First-principles data

formula & theory & zero-spin state above the triplet [eV] \\
\hline
3C-SiC:NV⁻ (2.48% C-13, 1.8% Si-29) with one back Sn & r2SCAN broken-symmetry total energies & 0.16 \\
OV⁰ defect with three cap-site Ge atoms in cubic SiC strained by (+0.3%, +0.3%, +1.2%) & r2SCAN with broken-symmetry determinants & 0.21 \\
diamond NV⁻ colour centre with germanium in the cap position, strain components of +2%, +1% and 0% and an isotope fraction of 0.57% C-13 & r2SCAN broken-symmetry total energies & 0.13 \\